crystal  symmetry  case  method  remark  calculated band gap [eV]  experiment
Fe2 V1 W1  -  (110) film, approximately 8 Å thick, with Ru on the outermost Fe sites  HSE06  -  0.00  -
Pt1 Sc1 Sn1  P63mc  (10-10) facet, 7.8-Å-thick slab  HSE12  -  0.00  -
Co1 Ni2 Pd1  P3m1  -  HISS  -  0.00  -
Hf1 Pt2  -  (101) film, thickness ≈ 13 Å, indexed as {301} in the underlying tetragonal cell, Ni substituted for the outermost Pt  HSE06  -  0.00  -
Cs3 F6 Ga1  R-3  (11-20) facet, 10.1-Å-thick slab  HISS+SOC  doubtful: the cells may differ in a second way, such as a distortion that only some of them made, so their differences needn't come from the stated change  8.08  -
CuAl4  R-3m  (11-20) surface, 11.2 Å film  r2SCAN+D3(BJ)  -  0.00  -
In1 Nb2 Ti2  -  (010) film, slab thickness of about 11 Å, surface indexed in the ordered cell  HISS  -  0.00  -
Bi3 Pd2 Sb3 Zr4  Fmm2  -  r2SCAN  -  0.00  -
Ba1 Ca4 P4 Sr1  C2/m  -  HSE06  -  2.26  -
Bi1 Zr8  I4/mmm  (001) facet, 6.3-Å-thick slab  HSE06  -  0.00  -
Al3 V2  P4/m  (100) facet, 9.0-Å-thick slab  PBEsol  -  0.00  -
Pt2PdIn4  -  (10-11) film, about 7 Å thick (on the ordered crystal's own axes), with Mg for the outermost In  HSE06  -  0.00  -
Au1 Na3 O2  P42/mnm  (100) facet, 14.5-Å-thick slab  HSE06  -  2.60  -
ordered CdS0.8Te0.2  I-4m2  -  TM  -  0.61  CdS0.8Te0.2 (alloy, wurtzite, P63mc): optical gap = 2.0 eV (film, direct allowed transition, optical transmission)
Sc5BiTe4  Immm  -  LDA  -  0.00  -
Co4 Ta1 Zr1  F-43m  -  HSE06  -  0.00  -
Co1 Ir1 P2 Sb2  Pc  -  HSE06  -  1.00  -
Al1 Au1 Te2  I-42d  -  LDA  -  0.38  -
Br3 Rb1 V1  P63/mmc  (10-10) facet, 6.3-Å-thick slab  PBEsol  -  0.25  -
ordered Ba0.5Sr0.5  P-3m1  (10-10) facet, 7.4-Å-thick slab  r2SCAN  -  0.00  -
LaZnAsN  R3m  -  r2SCAN  -  0.00  -
Cd1 Ga2 Hf1 O6  P-3m1  (11-20) facet, 5.1-Å-thick slab  HSE06  -  3.57  -
ScTi2Co3  P4/mmm  -  rVV10  -  0.00  -
Ca1 Ga1 Rh2 Si1  I4mm  (100) facet, 6.2-Å-thick slab  r2SCAN  -  0.00  -